{"formula": "hydroxylated α-cristobalite SiO2(101) (single silanols, 4.9 OH/nm²)", "case": "C atom (in a molecule with no bond to the surface; bonded to 2 O and C) of intact adsorbed acetic acid, coverage 0.61 per nm²", "xc": "HSE06 ΔSCF on r2SCAN+rVV10 geometries", "remark": "not checked against measurements; less sure, as electrons probably drifted into a level that the hole pulls down", "C 1s core-level shift (CLS) from the line of C with bonds to 2 O and to C in gas-phase AcOH [eV]": 0.11}
{"formula": "bare Mo(110)", "case": "C atom (bonded to 2 O and C, and to Mo of the surface) of intact adsorbed CF3COOH, coverage 0.89 per nm²", "xc": "RPBE ΔSCF on r2SCAN+rVV10 geometries", "remark": "not checked against measurements", "chemical shift of the carbon 1s binding energy relative to C with 2 O and one C as neighbours in CF3COOH vapour after adding the work function of the surface without adsorbate [eV]": -4.96}
{"formula": "bare Ru(0001)", "case": "C atom (bonded to 2 H, C and Si) of intact adsorbed Si(nPr)Cl3, coverage 0.99 per nm²", "xc": "PBEsol ΔSCF on r2SCAN+rVV10 geometries", "remark": "not checked against measurements; at best metastable, as a reacted form is lower", "core-level C 1s binding-energy shift (relative to C bonded to 2 H, C and Si in gaseous Si(nPr)Cl3, after adding the adsorbate-free surface's work function) [eV]": -1.02}
{"formula": "bare alpha-Al2O3 (0001)", "case": "C atom (in C4H12NSi; bonded to 3 H and Si; C-Si 1.86 Å) of the adsorbed product of the step SiMe2(NMe2)2 → SiMe2(NMe2)* + NMe2*, coverage 0.73 per nm²", "xc": "PBEsol ΔSCF on r2SCAN+rVV10 geometries", "remark": "not checked against measurements; the product may have lower forms", "C 1s XPS chemical shift vs. C bonded to 3 H and one Si in gas-phase BDMADMS [eV]": -0.52}